Simulation summary

* Rh(acac)2(ad) + H(ad) → Rh(acac)(ad) + acacH(ad) on the (111) face of rhodium, Hacac: acetylacetone (enol), acac: acetylacetonate: RPBE//rev-vdW-DF2 (remark: this method puts whole depositions too far uphill) energy of reaction with all species adsorbed separately 0.31 eV
* gaseous As(vinyl)2, name: divinylarsenic: ωB97X-D3(BJ) As–C interatomic distance (central atom to ligand) 1.905 Å, C-As-C bond angle 98 deg
* single Nb adatom on a free-standing pristine 1H-MoS2 monolayer: RPBE on r²SCAN+rVV10 geometries (remark: the same calculation in r2SCAN+rVV10 missed its lab check) transition-state energy relative to the isolated atom, for passage through the sheet 0.21 eV
* bare Cu(111), reaction MoCl5 → MoCl4* + Cl* at a full inhibitor layer of acetic acid (bound by AcOH → C2H3O2* + ½ H2; 6.7 per nm²), 1.48 nm² cell, gas at 10 Pa: transition-state theory on r²SCAN+rVV10 (remark: not checked against measurements; the adsorbed precursor is ionized, so this holds only at about one per cell; the inhibitors move aside, over an unknown barrier; with estimated vibrations) Arrhenius activation energy at 400 °C, relative to the adsorbed state 1.16 eV, log10 of the frequency factor for reaction of the adsorbed molecule in s⁻¹ at 400 °C 12.4, log10(k/s⁻¹) from the adsorbed state at 400 °C 3.7, log₁₀ of the forward reaction rate per surface site (s⁻¹) at 400 °C, back reaction ignored -0.5
* amorphous In-Ga-Zn-O (In:Ga:Zn = 2:2:1), O atom (bonded to 3 In and 1 Zn at 1.99 to 2.25 Å), quenched sample no. 5, free of defects: r2SCAN (remark: such values missed their lab check; a learned potential made the glass) ¹⁷O quadrupolar coupling constant C_Q 2.60 MHz, electric-field-gradient (EFG) asymmetry η 0.87
* tetragonal CaPd2Ge2 (#139), crystal structure from r2SCAN: HSE06 + Boltzmann transport with a constant mean free path (remark: the same calculation in r2SCAN missed its lab check) initial slope dρ_H/dB of the ordinary Hall resistivity for B ∥ a at 295 K (negative if electron-like) 0.370 ×10⁻¹⁰ m³/C, low-field ordinary Hall coefficient R_H at 295 K for B ∥ c 1.08 ×10⁻¹⁰ m³/C, low-field ordinary Hall constant at 295 K, averaged over field directions (positive if hole-like) 0.605 ×10⁻¹⁰ m³/C
* lanthanum and tantalum co-doped Hf0.5Zr0.5O2, monoclinic P21/c polymorph, 6.25% and 6.25% of cation sites respectively, fully relaxed, single Hf14Zr14La2Ta2O64 SQS: PBEsol (remark: not checked against measurements) shortest pseudocubic lattice parameter 5.147 Å, intermediate pseudocubic lattice constant 5.219 Å, longest cell edge in the pseudocubic setting 5.312 Å
* atomic Cl adsorbed on hydroxylated monoclinic HfO2(-111), with 2.3 terminal OH and 2.3 bridging OH per nm², coverage 0.76 per nm²: r²SCAN+rVV10 shortest bond from adsorbate Cl to surface Hf 2.54 Å, closest H···Cl hydrogen-bonding contact, surface O-H as donor 2.40 Å
* slab model of the monoclinic Hf0.5Zr0.5O2 (011) surface (P21/c, free-standing, 8 cation layers), layer-by-layer Hf/Zr alternation, 1 O-to-NH substitution(s) per surface in a 38 Å² cell: one-shot HSE06 on r²SCAN+rVV10 orbitals and geometries (remark: not checked against measurements; sensitive to the arrangement of H; the k-mesh can miss a band edge) χ (from bulk CBM, face with higher E_vac) 1.66 eV, χ (bulk CBM, lower-E_vac side) 1.62 eV
* NH3/Si(100)-(2×1) with OH and H on opposite ends of each dimer and every OH on the same side of the row, not dissociated, surface concentration 0.85E14 cm-2: HSE06-D3//r²SCAN+rVV10 (remark: not checked against measurements) adsorption energy (negative if bound) -0.71 eV
* low quartz (silica), Ge–F complex (Ge_Si–F_O), charge 0, spin 1/2, about C1 symmetry, nucleus: O with 1 Si at 1.60 Å and 1 Ge at 1.75 Å, 1.75 Å from the atom with the most spin: HSE06 principal component of A(¹⁷O) with the smallest absolute value -60.9 MHz, intermediate-magnitude principal value of the ¹⁷O hyperfine tensor -61.5 MHz, ¹⁷O principal hyperfine coupling constant (largest in magnitude) -114 MHz, core correction A_1c to the ¹⁷O Fermi-contact hyperfine coupling 12.8 MHz
* bare W(110), reaction WCl5 → WCl4* + Cl* at a full inhibitor layer of acetic acid (bound by AcOH → C2H3O2* + ½ H2; 7.4 per nm²), less one molecule per cell,, 1.48 nm² cell: rev-vdW-DF2//r²SCAN+rVV10 (remark: not checked against measurements; the inhibitors move aside, over an unknown barrier) ΔE‡ relative to the separated reactants 0.82 eV, reaction energy to the adsorbed products, relative to the separated reactants -0.18 eV